Calculated properties

third intermediate in the aqueous oxidation of the Si-P bond of SiH2(OH)-PH2 (a cluster model of phosphorus-doped silicon) by H2SO5, 3 further explicit waters, etchant at 1 mol/L, its parts already together, multistep oxidation; at this point: adduct after the oxidant has split by ωB97M-V/SMD//B3LYP-D4 -> Si-P Wiberg bond order (bond to the leaving group) 0.39, intrinsic atomic orbital charge on the central Si 1.22 e, intrinsic atomic orbital charge on the leaving P 0.72 e
second transition state in the aqueous oxidation of the Si-P bond of Si(OH)3-PH2 (a cluster model of phosphorus-doped silicon) by H2O2, 3 further explicit waters, etchant at 1 mol/L, multistep oxidation; at this point: P-O forms, Si-P breaks, O-O breaks and 2 H transfers by ωB97M-V/SMD//B3LYP-D4 -> Si-P Wiberg bond order (bond to the leaving group) 0.58, intrinsic atomic orbital charge on the central Si 1.71 e, intrinsic atomic orbital charge on the leaving P -0.30 e